When Ni$_{3}$In$_{2}$Bi (space group P6/mmm) (+1.5% biaxial strain in the (0001) plane) is calculated with r²SCAN, the lattice strain Δd/d$_{0}$ of the (0001) planes is -1.058 %. When ZnMn$_{2}$TiO$_{6}$ (space group R3) (-1.5% biaxial strain in the (0001) plane) is calculated with HSE, the lattice strain Δd/d$_{0}$ of the (0001) planes is 1.286 %. When NpAlGa (space group P6/mmm) (+1.2% biaxial strain in the (0001) plane) is calculated with GGA-PBEsol, the lattice strain Δd/d$_{0}$ of the (0001) planes is -0.947 %. When B5AlN4P2 (space group R3) (+1% biaxial strain in the (0001) plane) is calculated with HSE, the lattice strain Δd/d$_{0}$ of the (0001) planes is -0.558 %. When CdAg$_{3}$ (space group P6$_{3}$/mmc) (+0.75% biaxial strain in the (0001) plane) is calculated with r²SCAN, the lattice strain Δd/d$_{0}$ of the (0001) planes is -0.793 %. When Y$_{3}$NiLiCuAl$_{3}$ (space group P$\bar{6}$2c) (+2.4% biaxial strain in the (0001) plane) is calculated with r²SCAN, the lattice strain Δd/d$_{0}$ of the (0001) planes is -3.623 %. We ran r²SCAN+rVV10 on As2Ga2S3Te3 (space group R3m) (-0.5% biaxial strain in the (0001) plane) and found that its lattice strain Δd/d$_{0}$ of the (0001) planes is 0.577 %. When V$_{2}$CAs$_{2}$ (space group R$\bar{3}$m) (+1.5% biaxial strain in the (0001) plane) is calculated with r²SCAN+D3(BJ), the lattice strain Δd/d$_{0}$ of the (0001) planes is -1.238 %. When Rh$_{2}$CoPtAl$_{4}$ (space group R$\bar{3}$m) (+2% biaxial strain in the (0001) plane) is calculated with GGA-PBEsol, the lattice strain Δd/d$_{0}$ of the (0001) planes is -1.238 %. We ran r²SCAN on As$_{4}$Te$_{3}$ (space group R$\bar{3}$m) (+0.8% biaxial strain in the (0001) plane) and found that its lattice strain Δd/d$_{0}$ of the (0001) planes is -1.505 %. When Zr3TaC2N2 (space group R-3m) (+2% biaxial strain in the (0001) plane) is calculated with r²SCAN, the lattice strain Δd/d$_{0}$ of the (0001) planes is -1.328 %. We ran HSE06+D3 on Ti3PtS8 (space group R-3m) (+4.5% biaxial strain in the (0001) plane) and found that its lattice strain Δd/d$_{0}$ of the (0001) planes is -2.499 %. When ScZnGaO4 (space group R3m) (+2.4% biaxial strain in the (0001) plane) is calculated with r²SCAN, the lattice strain Δd/d$_{0}$ of the (0001) planes is -2.243 %. When Ta$_{2}$SnS$_{4}$Se$_{2}$ (space group P3m1) (+2.4% biaxial strain in the (0001) plane) is calculated with r²SCAN+D3(BJ), the lattice strain Δd/d$_{0}$ of the (0001) planes is -0.584 %. When GaAs$_{5}$Se$_{6}$Te$_{3}$ (space group P3m1) (+1.5% biaxial strain in the (0001) plane) is calculated with r²SCAN+D3(BJ), the lattice strain Δd/d$_{0}$ of the (0001) planes is -1.739 %. We ran r²SCAN on UReB$_{3}$ (space group P6$_{3}$/mmc) (+3.6% biaxial strain in the (0001) plane) and found that its lattice strain Δd/d$_{0}$ of the (0001) planes is -1.493 %. When Si$_{3}$GeSn$_{2}$ (space group P3m1) (-2% biaxial strain in the (0001) plane) is calculated with r²SCAN, the lattice strain Δd/d$_{0}$ of the (0001) planes is 0.756 %. We ran r²SCAN on Pb$_{3}$Sn$_{2}$SSe$_{4}$ (space group R3m) (-1.5% biaxial strain in the (0001) plane) and found that its lattice strain Δd/d$_{0}$ of the (0001) planes is 1.518 %. When Hf6NO (space group P-3) (-1% biaxial strain in the (0001) plane) is calculated with r²SCAN, the lattice strain Δd/d$_{0}$ of the (0001) planes is 0.743 %. When IrNi$_{5}$ (space group P$\bar{6}$2m) (-1.5% biaxial strain in the (0001) plane) is calculated with GGA-PBEsol, the lattice strain Δd/d$_{0}$ of the (0001) planes is 1.137 %. When Zr$_{3}$S$_{3}$Se$_{2}$Te (space group P3m1) (-0.8% biaxial strain in the (0001) plane) is calculated with r²SCAN+D3(BJ), the lattice strain Δd/d$_{0}$ of the (0001) planes is 0.422 %. We ran r²SCAN+D3(BJ) on Bi$_{2}$TeI (space group R$\bar{3}$m) (-0.8% biaxial strain in the (0001) plane) and found that its lattice strain Δd/d$_{0}$ of the (0001) planes is 1.006 %. When TaWMo$_{2}$C$_{4}$ (space group P3m1) (+1% biaxial strain in the (0001) plane) is calculated with r²SCAN, the lattice strain Δd/d$_{0}$ of the (0001) planes is -0.354 %. When NbAu$_{2}$ (space group P6/mmm) (+3% biaxial strain in the (0001) plane) is calculated with r²SCAN, the lattice strain Δd/d$_{0}$ of the (0001) planes is -1.213 %. When SnPt$_{2}$S$_{4}$Se$_{2}$ (space group P3m1) (-0.75% biaxial strain in the (0001) plane) is calculated with HSE06+D3, the lattice strain Δd/d$_{0}$ of the (0001) planes is 1.145 %. We ran GGA-PBEsol on 36H-SiC (+1% biaxial strain in the (0001) plane) and found that its lattice strain Δd/d$_{0}$ of the (0001) planes is -0.210 %. When ordered Sn$_{0.1875}$Ge$_{0.75}$Si$_{0.0625}$ (space group R3m) (-0.8% biaxial strain in the (0001) plane) is calculated with r²SCAN, the lattice strain Δd/d$_{0}$ of the (0001) planes is 0.322 %. We ran r²SCAN on ordered In$_{0.875}$Ga$_{0.125}$P$_{0.625}$Sb$_{0.375}$ (space group R3m) (+1.5% biaxial strain in the (0001) plane) and found that its lattice strain Δd/d$_{0}$ of the (0001) planes is -0.810 %. When NiGe$_{4}$ (space group P3$_{1}$21) (+2% biaxial strain in the (0001) plane) is calculated with r²SCAN, the lattice strain Δd/d$_{0}$ of the (0001) planes is -1.291 %. We ran r²SCAN on Ta$_{2}$GaC MAX phase (-1% biaxial strain in the (0001) plane) and found that its lattice strain Δd/d$_{0}$ of the (0001) planes is 0.949 %. We ran r²SCAN on BaZrPd$_{2}$Sb$_{2}$ (space group P$\bar{3}$m1) (-3% biaxial strain in the (0001) plane) and found that its lattice strain Δd/d$_{0}$ of the (0001) planes is 3.131 %. When SbS (space group P$\bar{3}$m1) (+0.5% biaxial strain in the (0001) plane) is calculated with r²SCAN+D3(BJ), the lattice strain Δd/d$_{0}$ of the (0001) planes is -0.809 %.